{"compound": "Au3Pd", "space_group": "P63/mmc", "system": "on the lattice of Au3Cu", "method": "r2SCAN", "e-ph resistivity at 300 K (I ∥ ab) [micro-ohm cm]": 2.413, "phonon-induced electrical resistivity in the c direction at 300 K [micro-ohm cm]": 2.881, "electron-phonon coupling strength λ": 0.114, "electron mean free path λ (300 K) [nm]": 41.88}
{"compound": "tetragonal MoGeSi", "space_group": "I4mm, #107", "method": "r2SCAN", "remark": "doubtful", "e-ph resistivity at 300 K (I ∥ ab) [micro-ohm cm]": 22.60, "phonon-induced electrical resistivity in the c direction at 300 K [micro-ohm cm]": 15.49, "electron-phonon coupling strength λ": 0.091, "electron mean free path λ (300 K) [nm]": 33.41}